Simulation summary

r2SCAN run on ZnIn6Ga (Amm2, #38) finished: mean Bader basin volume (Zn) = 19.3 Å³, mean Bader basin volume (In) = 25.2 Å³, mean Bader basin volume (Ga) = 21.7 Å³